First-principles data

rev-vdW-DF2 run on MoO2Br2* + B* → MoO2Br* + BBr* on Mo(321) (remark: the saddle has no imaginary mode on a rigid slab; close to its periodic image, so may depend on the cell's size; the barrier may be too low, as DFT didn't follow the whole path) finished: molybdenum-bromine distance in the activated complex (bond being broken) = 4.23 angstrom, d_TS(Br-B), forming bond = 1.99 angstrom, net Bader charge of the adsorbate at the transition state = -2.62 e, ZPE correction to the forward barrier = 0.00 eV
r2SCAN run on a Si dangling bond (backed by three N) near the interface of Si3N4 on the polar faces of GaN, 1.0 Å into the amorphous Si3N4 from interface 2, the N face, (000-1), of GaN against Si3N4, total charge 0, reaction: Si-H + HF → Si-F + H2 (remark: one path at one site in one model; not checked against measurements) finished: initial-state energy relative to the isolated neutral passivated site and gas-phase HF = -0.54 eV, ΔE_TS relative to a lone neutral passivated DB and HF gas = 1.41 eV, E_final − [E(isolated neutral passivated site) + E(HF, gas)] = -0.37 eV, total-energy change from separated reactants to separated products = -1.47 eV
ωB97M-V//ωB97X-D3(BJ) run on gaseous MoCl2(NCMe)2⁺, quartet, cation of: bis(acetonitrile)dichloromolybdenum finished: electronic energy of the doublet relative to the quartet = 0.32 eV
ωB97M-V//r²SCAN+rVV10 run on ZrCp(NMe2)3 adsorbed on hydroxylated bixbyite Y2O3(111), with 3.1 bridging OH per nm², molecular adsorbate, areal density 0.52 nm⁻² (remark: not checked against measurements) finished: adsorption energy (negative if bound) = -2.04 eV
LDA run on anatase TiO2 with 1 Bi for Ti and 1 interstitial H in 8 formula units, lowest arrangement found, stress-free, space group P1, the ideal anatase cell's axes a ≤ b, single domain at 0 K and fixed strain (remark: the same calculation in r2SCAN+rVV10 missed its lab check; the cell is polar, so this may be a frozen ferroelectric's response) finished: smallest eigenvalue of the static dielectric tensor = 26.0, principal static dielectric constant ε_2 (ε_1 ≤ ε_2 ≤ ε_3) = 34.4, max. principal static k-value = 42.0
LAK on r²SCAN geometries run on amorphous In-Ga oxide (In:Ga = 2:1), In atom (bonded to 6 O at 2.10 to 2.29 Å), defect-free, quenched sample 2 (remark: such values missed their lab check, which had only other elements; a learned potential made the glass; the sign means little, as η is near 1) finished: QCC C_Q for In-115 = 132 MHz
B3LYP-D4/C-PCM run on intermediate in the aqueous cleavage of the Si-O bond of Si(OSiH3)2F-OSiH3 (a cluster model of SiO2) by OH⁻ with N(CH3)4⁺, 3 further explicit waters, etchant at 1 mol/L, its parts already together, associative path; at this point: adduct finished: Si–O distance to the leaving group = 1.743 angstrom
r2SCAN run on Ga-Zn-O in the amorphous phase (Ga:Zn at. ratio 2:1), O atom (bonded to 3 Ga at 1.82 to 2.20 Å), pristine, quenched model 2 (remark: such values missed their lab check; a learned potential made the glass; the sign means little, as η is near 1) finished: C_Q (e²qQ/h) of ¹⁷O = -4.69 MHz, electric field gradient asymmetry parameter = 0.96
RPBE//rev-vdW-DF2 run on dissociation of adsorbed SiBrCl3 into SiCl3* and Br* on Si-terminated Mo3Si(110) (remark: not checked against measurements; an adsorbed state has a lower form, perhaps behind a barrier) finished: surface reaction energy ΔE, each adsorbate in its own cell = -1.04 eV
r2SCAN run on InGaZnO4 (amorphous, low density, 5.53 g/cm³), In atom (bonded to 5 O at 2.06 to 2.26 Å), pristine, quenched model 1 (remark: such values missed their lab check, which had only other elements; a learned potential made the glass) finished: QCC C_Q for In-115 = -152 MHz, electric field gradient asymmetry parameter = 0.38
RPBE//rev-vdW-DF2 run on Cp adsorbed on Ru/Si-terminated CsCl-type RuSi(110) (remark: the same calculation in rev-vdW-DF2 missed its lab check) finished: formation energy (reference species: CH4(g), H2(g)) = 6.88 eV
transition-state theory with Eckart tunneling on PW6B95-D3(BJ)//ωB97X-D3(BJ) run on gas-phase silyl group transfer between SiCl4 and SiHCl3 producing Si2Cl6 and HCl (remark: not checked against measurements) finished: decadic logarithm of the reaction rate constant in cm³ per molecule per second at 100 °C in the high-pressure limit = -53.4, decadic logarithm of the reaction rate constant in cm³ per molecule per second at 200 °C in the high-pressure limit = -45.2, decadic logarithm of the reaction rate constant in cm³ per molecule per second at 300 °C in the high-pressure limit = -39.8, decadic logarithm of the reaction rate constant in cm³ per molecule per second at 400 °C in the high-pressure limit = -36.0
ωB97X-D3(BJ) run on gaseous Mo(EtCp)(NO), name: (ethylcyclopentadienyl)(nitrosyl)molybdenum (remark: a ground state's spin is unsure) finished: shortest Mo–C bond length (central atom to ligand) = 2.279 angstrom, center-to-ligand d_max(Mo–C) = 2.404 angstrom, distance between Mo and N = 1.771 angstrom, EtCp-Mo-N angle = 131 degrees
rev-vdW-DF2//r²SCAN+rVV10 run on hydrogen-passivated (2×1) reconstruction of the germanium (001) surface, outside the reaction site, reaction SiH3* + H* → SiH2* + H2(g) (elimination from an adsorbed fragment; the group's H leaves with the other site's H) at the two atoms of one dimer (Ge-SiH3 and Ge-H), 2.56 nm² surface cell (remark: not checked against measurements; a spin crossing wasn't calculated; the path's product lies well above the lowest) finished: activation energy of the reverse reaction starting from the adsorbed products = -0.05 eV
transition-state theory on HSE06-D3(BJ)//r²SCAN+rVV10 run on a-Al2O3 slab with 7.2 surface OH per nm², reaction C2H3O2* + H2O → AcOH + OH* at a full inhibitor layer of acetic acid (bound by AcOH + OH* → C2H3O2* + H2O; 5.4 per nm²), 1.11 nm² slab cell, gas phase at 10 Pa (remark: r2SCAN+rVV10 missed its lab check on layers' densities and losses; a higher saddle may lie on the way; one patch of a glass that a learned potential made; the slab has a lower form; the top comes before the co-reactant splits; with estimated vibrations) finished: Arrhenius parameter E_a for the rate constant from the adsorbed state at 250 °C = 1.38 eV, log10 of the rate constant from the adsorbed state in s⁻¹ at 250 °C = -0.2, log10 of the back-reaction rate constant in s⁻¹ at 250 °C = 12.7, log10 of the reaction probability at 250 °C = -9.8
PBEsol (partly with r²SCAN force constants) + T-matrix and Boltzmann transport run on ZB gallium monoarsenide, Ag replacing Ga, charge state -2, free-carrier scattering neglected (remark: the same calculation in r2SCAN missed its lab check on dopants that give free carriers; the defect's scattering is probably a little low) finished: threshold defect concentration (10% decrease in lattice thermal conductivity κ_lat, 300 K) = 6.8e+18 cm^-3, threshold defect concentration (50% decrease in lattice thermal conductivity κ_lat, 300 K) = 1.9e+20 cm^-3